DFT results

* gaseous RuF2(CO)⁺, quartet, cation of: carbonyldifluororuthenium: ωB97X-D3(BJ) centre-to-ligand Ru–F distance 1.804 Å, R_Ru–C 2.009 Å, ∠C–Ru–F 95 °, bond angle ∠(F–Ru–F) 170 °
* gaseous RuF2(NH2), name: amidodifluororuthenium: ωB97X-D3(BJ) (remark: a ground state's spin is unsure) centre-to-ligand Ru–F distance 1.853 Å, R_Ru–N 1.805 Å, bond angle ∠(F–Ru–F) 126 °, ∠F–Ru–N 117 °
* association complex formed by RuF5 and SiH2Cl2 in the gas phase before they exchange ligands to yield RuClF4 and SiH2ClF, spin quartet: ωB97X-D3(BJ) Ru–F distance (bond broken in the reaction) 1.86 Å, Ru-F Mayer bond order (bond broken by the reaction) 0.76, Si–Cl distance (bond broken in the reaction) 2.13 Å, Si-Cl Mayer bond order (bond broken by the reaction) 0.87, separation of the ruthenium and chlorine atoms between which the reaction forms a bond 2.48 Å, Ru-Cl MBO (bond formed on reaction) 0.55
* gaseous RuF(CO)⁺, triplet, cation of: carbonylfluororuthenium: ωB97X-D3(BJ) (remark: a ground state's spin is unsure) R_Ru–F 1.804 Å, R_Ru–C 1.903 Å, ∠C–Ru–F 95 °